DFT results

The reaction Ru(tmm)(CO)3 → Ru(tmm)(CO)2* + CO (Ru(tmm)(CO)3 = tricarbonyl(trimethylenemethane)ruthenium) at a full inhibitor layer of (tert-butyl)(dimethylamino)dimethylsilane (bound by SiMe2(tBu)(NMe2) + H* → SiC6H15* + C2H7N; 2.1 per nm²) on amorphous SiO₂ film surface with an areal OH density of 4.1/nm² (lateral cell area 1.45 nm², under 10 Pa of gas) was studied in transition-state theory on ωB97M-V//r2SCAN+rVV10 (remark: not checked against measurements; from a constrained structure, not a true saddle; one patch of a glass that a learned potential made; the slab has a lower form; with estimated vibrations), where its Ea(from adsorbed state, 250 °C) in the Arrhenius rate law equals 1.86 eV, its lg(k/s⁻¹) for the reaction starting from the adsorbed state, 250 °C equals -6.0, its log10 of the backward rate constant (s⁻¹) at 250 °C equals 12.5 and its log10 of the reaction probability per impingement at T = 250 °C equals -17.6.